## InBi2 (space group P6/mmm, #191), uniaxial strain ε = +0.8% along [1-100]
PBEsol results
remark: doubtful
mean Fermi speed: 10.36 10⁵ m/s

## alpha-Ta2C (space group P-3m1), +1.5% biaxial strain in the (11-20) plane
r2SCAN results
remark: doubtful
mean Fermi speed: 4.336 10⁵ m/s